amorphous InGaZnO4 (cooled at 270 K/ps), O atom (bonded to 2 In and 2 Zn; 3.25 Å from the defect) at interstitial H (charge -1; as H on metal; nearest metals Ga at 1.6 Å, Ga at 2.0 Å, In at 2.6 Å, Zn at 3.5 Å and Zn at 3.5 Å); HSE06 on r2SCAN geometries (remark: such values missed their lab check; a learned potential made the glass; usually not the lowest form at this charge; the sign means little, as η is near 1); oxygen-17 quadrupolar coupling C_Q: -3.40 MHz